Computed values

With HISS, we obtain for a Ge dangling bond backed by two Si and one Ge near the interface of SiO2 on relaxed Si0.5Ge0.5(001) (0.9 Å into the Si0.5Ge0.5 from interface 1, total charge 0, reaction: Ge• + NH3 → Ge-NH2 + H) (remark: one path at one site in one model; the bonds that change differ from those named; the released atom ends up bonded, not free; not checked against measurements) a relative energy of the transition state (zero: separated neutral dangling bond and NH3 gas molecule) of 1.24 eV and a final-state energy relative to the isolated neutral dangling bond and gas-phase NH3 of 1.05 eV.